Formula & Case & Theory & Remark & ⁶⁷Zn quadrupole coupling constant (C_Q) [MHz] \\
\hline
InGaZnO₄ in the amorphous phase & Zn atom (bonded to 4 O; to 5 O without the defect; 2.14 Å from the defect) at an O vacancy (charge +2; the missing O was bonded to 1 In, 1 Ga and 1 Zn; nearest metals Ga at 2.1 Å, Zn at 2.1 Å, In at 2.5 Å, Ga at 3.0 Å and Zn at 3.4 Å) & HSE06 on r²SCAN geometries & such values missed their lab check; a learned potential made the glass & -25.0 \\